| Crystal | Symmetry | System | Theory | Result |
|---|---|---|---|---|
| SiGe9 | I-4m2 | - | DFT (r2SCAN) | calculated density 5.029 g/cm³; mean nearest-neighbor separation 2.441 Å; a-axis length 3.996 Å; c lattice constant 28.20 Å; ⟨dNN⟩ (Si site, 4-fold coordination) 2.417 Å |
| tetragonal Cd2 Si1 Te4 | I-42m, #121 | - | DFT-PBEsol | calculated density 5.436 g/cm³; mean nearest-neighbor separation 2.609 Å; a-axis length 6.452 Å; c lattice constant 11.20 Å; ⟨dNN⟩ (Cd site, 4-fold coordination) 2.816 Å |
| monoclinic As3 Cr1 S2 Se6 | C2/m, #12 | - | r2SCAN+rVV10 | calculated density 5.122 g/cm³; mean nearest-neighbor separation 2.477 Å; a-axis length 12.27 Å; b-axis lattice constant 7.159 Å; c lattice constant 7.313 Å; β (conventional cell) 124.7 ° |
| orthorhombic Al2 Co3 Pt1 Rh2 | Pmmm, #47 | - | DFT (r2SCAN) | calculated density 10.03 g/cm³; mean nearest-neighbor separation 2.591 Å; a-axis length 3.658 Å; b-axis lattice constant 3.739 Å; c lattice constant 7.648 Å; ⟨dNN⟩ (Rh site, 12-fold coordination) 2.646 Å |
| triclinic Ga1 In1 Se3 Te1 Zn1 | P1, #1 | P1 atomic arrangement with 67% mixed pairs | hybrid DFT (HSE06) | calculated density 5.209 g/cm³; mean nearest-neighbor separation 2.485 Å; a-axis length 7.044 Å; b-axis lattice constant 8.227 Å; c lattice constant 10.91 Å |
| orthorhombic carbon diselenide (CSe2) | Pbcn, #60 | - | HSE06+D3 | calculated density 2.767 g/cm³; mean nearest-neighbor separation 1.687 Å; a-axis length 6.337 Å; b-axis lattice constant 8.258 Å; c lattice constant 7.797 Å; average Se-site bond length (first coordination sphere) 1.687 Å |
| VSn3S8 | P3m1 | - | r2SCAN+D3(BJ) | calculated density 4.224 g/cm³; mean nearest-neighbor separation 2.519 Å; a-axis length 3.587 Å; ⟨dNN⟩ (V site, 6-fold coordination) 2.430 Å |
| orthorhombic As1 Bi4 Sc5 | Immm, #71 | - | DFT (r2SCAN) | calculated density 7.300 g/cm³; mean nearest-neighbor separation 2.910 Å; a-axis length 4.144 Å; b-axis lattice constant 5.931 Å; c lattice constant 21.02 Å; ⟨dNN⟩ (As site, 6-fold coordination) 2.846 Å |
| Ru2Pt4CoCu | C222 | - | DFT-PBEsol | calculated density 16.83 g/cm³; mean nearest-neighbor separation 2.663 Å; a-axis length 5.374 Å; b-axis lattice constant 7.533 Å; c lattice constant 5.387 Å; ⟨dNN⟩ (Pt site, 12-fold coordination) 2.681 Å |
| trigonal C1 Ge3 Sn8 | P3m1, #156 | - | DFT (r2SCAN) | calculated density 5.661 g/cm³; mean nearest-neighbor separation 2.557 Å; a-axis length 4.322 Å; c lattice constant 21.39 Å; ⟨dNN⟩ (Sn site, 4-fold coordination) 2.715 Å |
| tetragonal In1 Li2 Y2 | P4/mbm, #127 | - | DFT-PBEsol | calculated density 4.450 g/cm³; mean nearest-neighbor separation 2.725 Å; a-axis length 6.936 Å; c lattice constant 4.755 Å; average Li-site bond length (first coordination sphere) 2.456 Å |
| rhombohedral Hg1 Pb4 Se5 | R-3m, #166 | - | hybrid DFT (HSE06) | calculated density 8.435 g/cm³; mean nearest-neighbor separation 3.022 Å; a-axis length 4.309 Å; c lattice constant 52.30 Å; ⟨dNN⟩ (Hg site, 6-fold coordination) 2.920 Å |